Computed values

transjordanite (Ni$_2$P), (10$\bar{1}$0) surface, 15.1 Å film; DFT (PBEsol); E$_{vac}$ − E$_F$ 5.05 eV